- triclinic Co1 Rb1 Te2 (P-1): r²SCAN+rVV10 total magnetic moment per atom 0.00 μB/atom
- hexagonal Lu3 Ni2 Tl4 (P-6): DFT-r2SCAN formation energy from the elements -0.31 eV per atom
- tetragonal Gd1 Ge2 Ta2 (P4/mmm): DFT-r2SCAN computed bandgap 0.00 eV
- tetragonal Ge1 Si7 (I-42m): DFT-PBE incompressibility 85 GPa
- orthorhombic Br4 Co1 Cu1 Se2 (Fdd2): DFT-HSE06 computed bandgap 0.81 eV
- Be2AlB2 (Pmma): DFT-r2SCAN cell volume per atom 8.2 Å³ per atom
- monoclinic Au1 Cl1 Hg1 S1 (P21/m): DFT-HSE06 computed direct band gap 2.40 eV
- KBaPtF7 (P1): derived from G₀W₀@HSE06 ΔEg (G₀W₀ − HSE06) 2.75 eV
- elpasolite Cs2KScCl6 (Fm-3m): r²SCAN+rVV10 computed bandgap 4.54 eV
- trigonal Au1 In2 P3 Sn1 (P3m1): r²SCAN+rVV10 calculated density 5.68 g/cm^3, E_coh 3.48 eV per atom
- orthorhombic Ac1 Lu1 S3 (Pnma): r²SCAN+rVV10 (remark: the crystal is unstable) S release energy relative to solid S 3.41 eV per S atom
- tetragonal Au1 Cs2 I7 (I4/mmm): DFT-HSE06 computed direct band gap 1.24 eV
- Sb2O5 (C2/c): r²SCAN+rVV10 incompressibility 159 GPa
- rhombohedral Mn1 Te4 Zn3 (R3m): DFT-r2SCAN maximum local moment m_max 4.33 μ_B, magnetisation μ0M 0.00 T, magnetic energy difference ΔE = E_other − EFM (lowest-energy other order) -94 meV per magnetic atom
- Sr2FeRhO6 (I4/mmm): DFT-r2SCAN maximum local moment m_max 3.38 μ_B, magnetisation μ0M 0.59 T, absolute DOS spin polarization at EF 47 %, magnetic energy difference ΔE = E_other − EFM (lowest-energy other order) 20 meV per magnetic atom
- orthorhombic Cd2 O4 Si1 (Fddd): DFT-HSE06 computed direct band gap 3.32 eV